Y3CuSi2Al3 (space group P-62m); DFT-PBEsol; volume per atom: 18.7 Å^3/atom
CaYZn2Ge2 (space group P-3m1); DFT-r2SCAN; volume per atom: 21.0 Å^3/atom
CaAg2GeS4 (space group I222), -0.75% uniaxial strain parallel to [100]; DFT-HSE06 (remark: without LO-TO splitting); highest Γ-point phonon frequency: 394 1/cm
γ-germanium(IV) nitride (space group Fd-3m), uniaxial strain ∥ [111]: +3%, transverse dimensions constant; WC; computed band gap: 1.64 eV
CdHgS2 (space group P-4m2), 3 + 3 superlattice; DFT-HSE06; computed band gap: 1.12 eV
cubic K2SiH6 (space group Fm-3m); DFT-PBEsol; volume per atom: 12.4 Å^3/atom
ordered MgSe0.5Te0.5 (space group R-3m); optB88-vdW; computed band gap: 0.56 eV
full-Heusler MnFe2Si, -0.75% uniaxial strain parallel to [001]; DFT (LDA); net magnetic moment μ: 0.75 μB per atom [measured: unstrained MnFe2Si (L2_1, Fm-3m): saturation moment per atom = 0.6 μB (5 K, bulk, prepared at 900 C)]